Compound, Space group, Theory, Plasma frequency [eV], Rms Fermi velocity [×10⁵ m/s], Resistivity times mean free path [×10⁻¹⁶ Ω m²], Lowest plasma frequency [eV], Highest plasma frequency [eV], Resistivity times mean free path along best axis [×10⁻¹⁶ Ω m²]
orthorhombic Cr5Rh6Ge, "Immm, no. 71", r²SCAN, 2.73, 2.25, 16.3, 1.94, 3.08, 12.7
rhombohedral K2Cu3CdF12, "R-3m, no. 166", r²SCAN, 1.27, 1.86, 73.8, 0.05, 1.56, 49.3
monoclinic Ca2ScRhO6, "P21/c, no. 14", r²SCAN, 1.65, 1.80, 36.1, 1.54, 1.72, 32.6
CaLaCuAl7, P4mm, r²SCAN, 3.21, 5.45, 29.6, 1.85, 3.71, 23.1
orthorhombic Mg3Pt2Si2, "Pbcm, no. 57", r²SCAN, 3.06, 5.04, 28.0, 2.42, 3.89, 18.2
hexagonal ZrMnC, "P-62m, no. 189", r²SCAN, 2.56, 2.49, 21.6, 1.84, 3.59, 10.8
hexagonal AcReH9, "P63/mmc, no. 194", r²SCAN, 2.03, 3.35, 40.6, 0.75, 3.35, 14.9
SrZn2Si2, P21/m, r²SCAN, 3.45, 7.91, 37.2, 1.43, 4.96, 20.4